First-principles data

At the PBE+D3 level, the (11-20) surface of AlB2P3 in P3m1 (3.4 Å film) shows an electron affinity of 4.13 eV.
According to optB88-vdW, a sheet of Bi2PV3C6 (remark: doubtful: it includes the strain energy of another functional's geometry) has a mixing energy relative to isostructural BiVC2 and PVC2 sheets of -73.21 meV per atom.
According to PBE, the (010) Al2As5Ga2In surface in Cm (4.1 Å thin film) has a surface energy per unit area of 0.47 J m-2.
At the PET-MAD-S 1.6 (machine-learned potential) level, the (11-20) surface of CaAl2Ge2 in P-3m1 (6.3 Å film) shows a surface energy per unit area of 1.02 J m-2.
According to HSE06, ordered W0.75Mo0.25O3 in P4 has a computed max. energy gap near EF of 1.700 eV and a computed energy gap between occupied and unoccupied states of 1.700 eV.
At the PBEsol level, the (10-10) wurtzite SeZn surface (6.9 Å thin film) shows an average nearest-neighbor distance of 2.369 Å, a slab thickness between the outermost nuclei of 5.043 Å and a minimum atomic pair distance r_min of 2.329 Å.
According to PET-OMat-S (machine-learned potential), Al2Ni3Ti in P-3m1 (remark: without LO-TO splitting) has an ω_max(Γ) of 314 cm^-1.
At the PET-OMat-S+D3(BJ) (machine-learned potential) level, a sheet of W2MoS3Se3 in Cm (2 layers) shows an energy of cleavage of 0.55 J m-2.
According to PBE, the C_i× defect in ordered Hf0.5Zr0.5Mo2 in F-43m (24 atoms per supercell) has a density of states N(E) averaged over approximately EF ± 0.4 eV of 0.662 states/eV per atom.
According to r2SCAN+rVV10, a nanosheet of 2H-Te2W (1 layer thick) has a computed E_gap of 1.17 eV. Measurements on Te2W (1T', 6-layer polytype) find a band gap of 0.06 eV (quantum spin Hall monolayer on bilayer graphene/6H-SiC, ARPES).
At the rSCAN level, HfNbO8Zr2 in I-42m (remark: doubtful: it includes the strain energy of another functional's geometry) shows a formation enthalpy of -3.47 eV/atom.
According to PBEsol, the (100) ordered Cd0.2Zn0.8Se surface in I-4m2 (4.0 Å thin film) has an electron affinity of 3.52 eV.